Calculated properties

When a vacuum-separated ZrO2 (001) slab containing 12 cation planes and constructed from the non-centrosymmetric orthorhombic structure (space group Pca2_1) (spontaneous polarization along c, (1×2) supercell, 1 O²⁻/53 Å² shifted from the − face to the + face) is calculated with r²SCAN+rVV10 (remark: not checked against measurements), the mean cation Bader charge QB in cation layer 7 from the positively polarised surface is 2.68 e, the mean cation Bader charge QB in cation layer 8 from the positively polarised surface is 2.68 e, the mean cation Bader charge QB in cation layer 9 from the positively polarised surface is 2.68 e, the mean cation Bader charge QB in cation layer 10 from the positively polarised surface is 2.68 e, the mean cation Bader charge QB in cation layer 11 from the positively polarised surface is 2.67 e and the mean cation Bader charge QB in cation layer 12 from the positively polarised surface is 2.59 e.

When an M-phase (P21/c) Hf0.5Zr0.5O2 (111) film with 10 layers of metal ions and vacuum on both sides (alternately stacked hafnium and zirconium planes, uncoated) is calculated with r²SCAN+rVV10 (remark: not checked against measurements), the average Bader charge on the cations of cation plane 7, counting from the surface of higher vacuum energy is 2.66 e, the average Bader charge on the cations of cation plane 8, counting from the surface of higher vacuum energy is 2.66 e, the average Bader charge on the cations of cation plane 9, counting from the surface of higher vacuum energy is 2.66 e and the average Bader charge on the cations of cation plane 10, counting from the surface of higher vacuum energy is 2.63 e.

When a free-standing (112) film of 16 cation layers cut from tetragonal (P42/nmc) HfO2 (indexed on a 3.6 × 3.6 × 5.2 Å cell, bare, held to its symmetry) is calculated with r²SCAN+rVV10 (remark: not checked against measurements; keeps its phase only while its symmetry is held), the mean Bader charge of the cations in cation layer 7, counted inward from the surface and averaged over the two faces is 2.68 e and the mean Bader charge of the cations in cation layer 8, counted inward from the surface and averaged over the two faces is 2.67 e.